Computed values

formula & symmetry & system & theory & remark & result \\
\hline
In2Al2AsSb3 & P3m1 & (11-20) surface, 6.6 Å film & DFT (r2SCAN) & - & electron affinity 4.36 eV \\
MnRh2TeO8 & P2/m, monoclinic & - & PBEsol+DMFT & - & largest lasting moment of a d shell in the paramagnet 2.984 μB; largest instantaneous moment of a d shell 3.152 μB \\
FrK2F3 & P-3m1, trigonal & Cs at the Fr position, substitution level 1/9 & PBEsol0 & - & calculated widest gap near the Fermi level 7.899 eV; calculated gap between filled and empty levels 7.899 eV \\
TaMo6 & I4/mmm & (100) surface, 6.3 Å film & hybrid DFT (HSE06) & doubtful: it includes the strain energy of another functional's geometry & surface energy 3.71 J/m² \\
Fe2Pd6Cu & Fmmm & - & EAM (force field) & - & shear modulus (Hill average) 52.06 GPa; Young's modulus (Hill average) 142.3 GPa; Poisson's ratio (Hill average) 0.367; longitudinal speed of sound in a polycrystal 4.772 km/s; transverse speed of sound in a polycrystal 2.189 km/s; elastic Debye temperature 306.0 K \\
beta1-Cu3Al & Fm-3m, cubic & - & vdW-DF3-opt2 & - & density of states within about 0.4 eV of the Fermi level 0.266 states/eV per atom \\
Ca2AgIn5 & I4/mmm, tetragonal & - & HSE03 & - & density of states within about 0.4 eV of the Fermi level 0.420 states/eV per atom \\
Sr2Pd3AuGa4 & P-4m2 & neutral Au interstitial, 30-atom cell & DFT (r2SCAN) & - & density of states within about 0.4 eV of the Fermi level 0.441 states/eV per atom \\
Ga3Al5P8 & R3m & neutral Ga vacancy (site 3 of 3), 48-atom cell, from the pure elements & rSCAN & doubtful: it includes the strain energy of another functional's geometry & defect formation energy 5.02 eV \\
Rb2TeAt6 & I4/m, tetragonal & neutral At-on-Te antisite defect, 36-atom simulation cell & hybrid DFT (HSE06) & - & calculated gap between filled and empty levels 0.719 eV; net spin moment of the cell 1 μB; largest spin moment on one atom 0.303 μB \\
AuNbS3 & P21/m & sheet, 2 layers & DFT-LDA & - & ionization potential 5.75 eV \\
Ta8Ru & I4/mmm, tetragonal & (110) slab, t_film = 13.8 Å & DFT (PBEsol) & - & work function 4.89 eV \\